crystal, space group, system, theory, remark, result
La4InGa2, R-3m, "(10-11) facet, 4.5 Å film", HSE06, -, density of states within about 0.2 eV of the Fermi energy 0.996 states/eV per atom
FeCo7, P-6m2, -, PBEsol, -, density of states within about 0.2 eV of the Fermi energy 0.967 states/eV per atom; degree of spin polarisation around EF -46.31 %; Hill-averaged shear modulus GH 95.97 GPa; Young's modulus (Voigt–Reuss–Hill average) 252.3 GPa; single-crystal elastic constant C11 377.4 GPa; single-crystal elastic constant C12 198.0 GPa
Cu2Sb2S5, C2/m, "sheet, 2 layers", mBEEF, -, density of states within about 0.2 eV of the Fermi energy 0.555 states/eV per atom
AgCu5Zn4, P4/mmm, "(101) surface, 5.7 Å film", HSE12s, "doubtful: the k-mesh, or the interpolation on it, may be too coarse", density of states within about 0.2 eV of the Fermi energy 0.206 states/eV per atom
TiCu3, Pmmn, -, r2SCAN+D3(BJ), -, density of states within about 0.2 eV of the Fermi energy 0.605 states/eV per atom
FeB2, P63/mmc, "(10-10) facet, 9.6 Å film", rev-vdW-DF2, -, density of states within about 0.2 eV of the Fermi energy 0.402 states/eV per atom; degree of spin polarisation around EF -10.03 %; maximum spin magnetic moment on a single atom 0.726 μ_B
Au4Al, Cmmm, "(010) facet, 19.5 Å film", MS-B86bl, -, density of states within about 0.2 eV of the Fermi energy 0.304 states/eV per atom
Ta3Ru4Al, P4/mmm, "(110) surface, 4.3 Å film", r2SCAN+SOC, -, density of states within about 0.2 eV of the Fermi energy 0.669 states/eV per atom
CaLa2Cu3, P4/mmm, -, HSE06, -, density of states within about 0.2 eV of the Fermi energy 0.643 states/eV per atom
ZrIn2, -, "(001)-oriented slab, about 14 Å thick, with Sn for the outermost In", HSE06, -, density of states within about 0.2 eV of the Fermi energy 0.397 states/eV per atom
Y2ZrCo2, Immm, -, HSE06, -, density of states within about 0.2 eV of the Fermi energy 0.581 states/eV per atom
TaV5W6, Immm, "(001) surface, 6.5 Å film", r2SCAN+SOC, -, density of states within about 0.2 eV of the Fermi energy 1.022 states/eV per atom
Pt5Cu4, I4/mmm, -, r2SCAN+SOC, -, density of states within about 0.2 eV of the Fermi energy 0.858 states/eV per atom
ScZrRu2, Fm-3m, "(110) facet, 9.0 Å film", r2SCAN+rVV10, -, density of states within about 0.2 eV of the Fermi energy 0.852 states/eV per atom
Zr2Zn3, P4/mbm, -, PBEsol, -, density of states within about 0.2 eV of the Fermi energy 0.387 states/eV per atom
Ti4CuGa5, P4/m, "(110) facet, 17.5 Å film", LDA, -, density of states within about 0.2 eV of the Fermi energy 0.762 states/eV per atom
Au6Cu5In, P2/m, "(001) facet, 19.9 Å film", r2SCAN, -, density of states within about 0.2 eV of the Fermi energy 0.294 states/eV per atom
Ba2CaReO6, I4/m, -, optB88-vdW, -, density of states within about 0.2 eV of the Fermi energy 0.474 states/eV per atom
ScNiAlN, P4/nmm, "(100) facet, 9.9 Å film", PBEsol, -, density of states within about 0.2 eV of the Fermi energy 0.502 states/eV per atom
Sc3CAs, Cmcm, "(100) facet, 7.1 Å film", r2SCAN, -, density of states within about 0.2 eV of the Fermi energy 0.737 states/eV per atom
Hf2TaSe6, R-3, "sheet, 3 layers", r2SCAN+D3(BJ), -, density of states within about 0.2 eV of the Fermi energy 0.408 states/eV per atom
Pt5Pd4, Immm, "(001) surface, 11.7 Å film", r2SCAN, -, density of states within about 0.2 eV of the Fermi energy 1.815 states/eV per atom
Ta8Zn, -, "(110)-oriented slab, about 14 Å thick, with Ti for the outermost Ta", PBEsol, -, density of states within about 0.2 eV of the Fermi energy 1.310 states/eV per atom; degree of spin polarisation around EF -3.86 %; maximum spin magnetic moment on a single atom 0.609 μ_B
ZrAg4, Immm, "(001) facet, 21.8 Å film", r2SCAN+SOC, -, density of states within about 0.2 eV of the Fermi energy 0.438 states/eV per atom
ordered Hf0.5Ti0.5Ni, -, "(11-20)-oriented slab, about 8 Å thick (on the ordered crystal's own axes), with Pd for the outermost Ni", r2SCAN, -, density of states within about 0.2 eV of the Fermi energy 0.790 states/eV per atom
LaCu2P2, -, "(10-11) film, about 12 Å thick (on the ordered crystal's own axes), with Zr for the outermost La", PBEsol, -, density of states within about 0.2 eV of the Fermi energy 0.449 states/eV per atom
CoNiCu2, R3m, -, r2SCAN, -, density of states within about 0.2 eV of the Fermi energy 0.665 states/eV per atom; mean Fermi speed 4.233 10⁵ m/s; degree of spin polarisation around EF -57.26 %; maximum spin magnetic moment on a single atom 1.965 μ_B
CoNiCu, P4/nmm, "(100) facet, 4.9 Å film", SCAN+rVV10, -, density of states within about 0.2 eV of the Fermi energy 0.695 states/eV per atom; degree of spin polarisation around EF -51.89 %; maximum spin magnetic moment on a single atom 1.996 μ_B
TiCu2, P6/mmm, "(10-10) facet, 3.6 Å film", optB86b-vdW, -, density of states within about 0.2 eV of the Fermi energy 1.340 states/eV per atom
PdCu3, P63/mmc, "(10-10) facet, 9.0 Å film", BEEF-vdW, -, density of states within about 0.2 eV of the Fermi energy 0.276 states/eV per atom
ordered Ta2W0.5Mo0.5, P4/mmm, "(110) facet, 9.1 Å film", LDA, -, density of states within about 0.2 eV of the Fermi energy 0.901 states/eV per atom
BaIr2PdGa4, R-3m, "(11-20) facet, 4.3 Å film", r2SCAN, -, density of states within about 0.2 eV of the Fermi energy 0.618 states/eV per atom